Computed values

Within r²SCAN+rVV10, P63/mmc Sr(0001) on a Cm AlGa3N4(010) [wurtzite (11-20)] substrate (remark: this method failed a lab check: work of separation) is found to have a work of separation per unit area of 1.75 J/m².
Pm-3m BaZrO3(100) on a C2/m Ga2O3(100) substrate was studied in r²SCAN+rVV10, where its work of separation per unit area equals 1.85 J/m², its shortest film–substrate distance equals 2.02 angstrom and its interfacial dipole shift equals -1.43 eV.
Within r²SCAN+rVV10 with HSE06 band edges, a film of P6/mmm SrPd5(10-10) on I41/a BaMoO4(101), fit 2 (remark: this method failed a lab check: a barrier's change between two metals on one substrate) is found to have an electron barrier height of 0.454 eV and a hole barrier height of 5.07 eV.
Cmcm NaAlF4(010) on a Pnma GdAlO3(100) substrate was studied in r²SCAN+rVV10, where its work of separation per unit area equals 0.851 J/m², its shortest film–substrate distance equals 2.19 angstrom and its interfacial dipole shift equals -1.61 eV.
Within r²SCAN+rVV10, P42/mnm CoF2(100) on a Pbcn AlTaO4(010) substrate is found to have a work of separation per unit area of 1.68 J/m², a shortest film–substrate distance of 1.78 angstrom and an interfacial dipole shift of 0.466 eV.
Within r²SCAN+rVV10 with HSE06 band edges, the CaZrO3(001) (orthorhombic perovskite structure)/Cu(111) interface is found to have an electron barrier height of 1.87 eV.
Within r²SCAN+rVV10, Fm-3m Ag(100) on P-43m Cu3VSe4(100) is found to have a shortest film–substrate distance of 2.58 angstrom.
a Pm-3m KMgF3(110)/R-3m Sr2NBr(10-14) heterostructure was studied in r²SCAN+rVV10 with HSE06 band edges, where its valence band lineup (film measured from the substrate) equals -6.68 eV and its conduction band lineup (film measured from the substrate) equals 0.236 eV.